DFT results

1. wurtzite aluminium nitride (P63mc), Fe_{Al}, charge -1, spin 2, about Cs symmetry, nucleus: Al with 4 N at 1.86 to 1.90 Å, 3.05 Å from the atom with the most spin: HSE06 (remark: the isotropic part lacks core polarization) smallest-magnitude principal component of A(²⁷Al) 2.20 MHz, principal ²⁷Al hyperfine coupling of second-largest magnitude 2.56 MHz, largest-magnitude principal value of the ²⁷Al hyperfine tensor 4.48 MHz